Q: What does r2SCAN give for Ca4FeNi2C5 (space group C2/m) (+3% biaxial strain in the (001) plane, other dimensions held) (remark: not the ground state)?
A: The near-Fermi-level density of states (DOS, window half-width ≈ 0.4 eV) is 0.286 states/eV per atom, the spin polarisation near the Fermi level is -28.86 % and the largest local spin magnetic moment μ_spin is 2.652 Bohr magnetons.